CuBr-IV (space group P4/nmm) by r2SCAN+rVV10, averaged at 300 K -> mean hole mass 1.51 mₑ; vs experimental value: CuBr (F-43m): hole mass 1.4 m_e (weighted average)
cubic Ca2Si by r2SCAN, Reuss's bound at 300 K -> Reuss bulk modulus at 300 K by r2SCAN 37 GPa
beryllium titanium oxide (Be2TiO4) (space group P2_12_12) by r2SCAN, of the electrons alone, at long wavelengths -> refractive index 2.123, birefringence 0.152
SrN6 (space group R-3m) by r²SCAN -> volume 16.2 Å³ per atom
half-Heusler BiCuMg (space group F-43m) by r²SCAN -> formation energy -0.15 eV per atom
mercury cadmium sulfide (HgCd3S4) (space group P-3m1) by r2SCAN+rVV10 -> magnetic moment 0.00 μB per atom
Ca2GaNbO6 (space group R3), no spin by r²SCAN -> formation energy -2.95 eV per atom
K2Cd2SnAs (space group P4mm) by r²SCAN -> magnetic moment 0.00 μB per atom
tetradymite-type Sb2Te2Se by vdW-DF3-opt2 -> formation energy -0.18 eV per atom
Li2Sb (space group Pmmn), wavelength: 555, thickness: 10 by GGA-PBEsol -> least plasma energy over polarisations 0.85 eV, ratio of the second-greatest to the greatest of the three principal plasma energies 0.35, reflectance at 555 nm 37 %, plasmonic quality −ε1/ε2 at 555 nm 0.00, lightness L* 69, redness a* 9
scandium zirconium indium nitride (Sc3ZrIn2N2) (space group P3m1) by r2SCAN, from the Fermi surface -> mean plasma frequency 3.86 eV
NaAgTe (space group P63mc) by HSE -> theoretical band gap 1.18 eV